Y2S3 (R-3c, #167), spin-unpolarized by r2SCAN+rVV10 => E_f -2.40 eV/atom; vs measured: Y2S3 (P21/m): formation enthalpy -1180 kJ/mol (298 K)
MnFeO2(OH) (Pmmn, #59) by r2SCAN+U+rVV10 => ρ_calc 4.05 g/cc, formation energy with respect to competing phases 135 meV/atom
Ti4O7 (P1) by r2SCAN+U => maximum on-site magnetic moment 0.62 μ_B, net magnetization 0.00 T, min(E_non-FM) − EFM -2 meV per magnetic atom
tetragonal Fe2B, (110) face by DFT (r2SCAN) => γ_surf 3.05 J/m²
B8O3S6 (C2, #5), spin-unpolarized by r2SCAN+rVV10 => ρ_calc 2.27 g/cc, cohesive energy (E_coh) 5.63 eV/atom
TiNb3VTe2Se6 (P63/mmc), (0001) surface by DFT (PBEsol) => E_vac − EF 3.64 eV
alpha-B2O3 (P3121, #152) by r2SCAN+rVV10 => bulk modulus B 60 GPa; vs measured: B2O3 (amorphous): bulk modulus 12.1 GPa (293 K)
Nd2NiPtO6 (P21/c) by DFT (r2SCAN) (remark: 4f moments left out) => magnetization M 0.00 μB/atom
BaPdAl2O5 (P21/c, #14) by DFT (r2SCAN) => mean atomic volume 15.5 A^3/atom
Zn3SnSe5 (R3m, #160) by r2SCAN+rVV10 => ρ_calc 5.44 g/cc, formation energy with respect to competing phases 42 meV/atom, cohesive energy (E_coh) 3.10 eV/atom
KSr2Ni2O6 (P-1) by r2SCANh => mean atomic volume 12.8 A^3/atom
MgB2O4 (C2/c) by DFT (r2SCAN) => E_f -2.74 eV/atom
Ba2Ge2Bi (P21/m, #11) by DFT (r2SCAN) => E_f -0.76 eV/atom
NiAlBO4 (Pnma, #62), (010) face by DFT (r2SCAN) => ionization potential 4.95 eV
tetragonal tungsten bronze Ba3Nb5O15 by DFT (r2SCAN) => bulk modulus B 171 GPa
Na6Cd2O2(O2)3 (R3m, #160) by DFT (r2SCAN) => magnetization M 0.00 μB/atom
V2Mo3S10 (Cmcm, #63) by r2SCAN+rVV10 (remark: the magnetic order is undecided) => magnetization M 0.09 μB/atom
HoCdMnScO6 (P21, #4) by PET-OMat, harmonic, on a structure that the potential relaxed and DFT didn't => minimum optical mode frequency at Γ from a machine-learning force field (MLFF, imaginary modes negative) 82 cm^-1, MLIP highest zone-center phonon frequency without the non-analytical correction 656 cm^-1, phonon ω_min over cell-doubling q (ML potential, < 0 if imaginary) 59 cm^-1, most negative phonon frequency (MLIP, 0 if no imaginary modes) 0 cm^-1, highest phonon wavenumber calculated with a machine-learning force field 677 cm^-1, mean phonon frequency ⟨ω⟩ (MLIP) 327 cm^-1
WAs (Pnma, #62) by r2SCAN+rVV10 => magnetization M 0.00 μB/atom
Ba4SnIr2O12 (R-3m, #166) by DFT (r2SCAN) => elastic shear modulus 61 GPa, elastic modulus (E) 155 GPa
BaGeIrO6 (P312, #149) by DFT (r2SCAN) => E_f -1.70 eV/atom
K4MnGa3O8(OH)4 (P-4, #81), (001) face, spin-unpolarized by DFT (r2SCAN) => γ_surf 0.12 J/m²
SrNbWO6 (P4/mmm, #123) by DFT (r2SCAN) => ρ_calc 6.35 g/cc, formation energy with respect to competing phases 34 meV/atom, cohesive energy (E_coh) 6.54 eV/atom, D(EF) 0.15 per eV per atom
InAlSnO5 (P63mc, #186) by r2SCAN+rVV10 => ρ_calc 6.41 g/cc, formation energy with respect to competing phases 166 meV/atom, cohesive energy (E_coh) 5.23 eV/atom
SiTeI2 (Pna21) by DFT (r2SCAN) => E_f -0.31 eV/atom
LiReO4 (C2221, #20) by DFT (r2SCAN) => ρ_calc 2.86 g/cc, cohesive energy (E_coh) 5.39 eV/atom; vs measured: LiReO4 (phase not stated): density 4.61 g/cm³
Ti6VFe5N2 (R-3m, #166), (11-20) face by DFT (r2SCAN) => γ_surf 2.55 J/m²
Cu2RuWO6 (I4/mmm, #139) by DFT (r2SCAN) => ρ_calc 6.88 g/cc, formation energy with respect to competing phases 284 meV/atom, cohesive energy (E_coh) 5.06 eV/atom, D(EF) 0.23 per eV per atom
Ti2Co2NiCuInGa (Pmm2, #25) by DFT (r2SCAN) => bulk modulus B 158 GPa
Co2IrSn (P-3, #147) by DFT (r2SCAN) => E_f -0.01 eV/atom
Ti2O3 (Pbcn, #60) by a test of r2SCAN+U's magnetic order (no splitting calculated) (remark: not an altermagnet) => HSE06-calculated average altermagnetic (AM) splitting of opposite-spin bands 0.000 eV
ZrTi3Mn6Co2 (P3m1, #156), (10-13) face by DFT (r2SCAN) => γ_surf 2.09 J/m²